Simulation summary

At the DFT (PBE) level, Fe3Ge (111) (space group Pm-3m) (6.2 Å film) (remark: doubtful) shows a density of states within about 0.2 eV of the Fermi level of 0.614 states/eV per atom and a spin polarisation near the Fermi level of -31.63 %.
According to DFT (r2SCAN), a (100) slab of TiSi (titanium monosilicide) (space group Cmmm) (5.5 Å film) has a density of states within about 0.2 eV of the Fermi level of 0.804 states/eV per atom.
According to DFT (PBE), tetragonal tungsten silicide (001) (15.7 Å film) has a density of states within about 0.2 eV of the Fermi level of 0.384 states/eV per atom.
According to DFT (r2SCAN), IrPtGeSi (100) (space group Pmn21) (3.6 Å film) has a density of states within about 0.2 eV of the Fermi level of 0.440 states/eV per atom.